* Ba2Cu2NiF12 (P-1), at 600 K: r2SCAN+U frequency below which phonons contribute 50% of κL 43 cm-1, frequency below which phonons contribute 90% of κL 207 cm-1
* Y3AlO6 (R-3, no. 148), absolute temperature 300 K: r2SCAN meta-GGA frequency below which phonons contribute 50% of κL 72 cm-1, frequency below which phonons contribute 90% of κL 174 cm-1
* SnB4S7 (Pmn21), at 600 K: r2SCAN meta-GGA frequency below which phonons contribute 50% of κL 68 cm-1, frequency below which phonons contribute 90% of κL 328 cm-1
* MnAl2TeO8 (Cmmm, no. 65), absolute temperature 600 K: r2SCAN+U frequency below which phonons contribute 50% of κL 123 cm-1, frequency below which phonons contribute 90% of κL 376 cm-1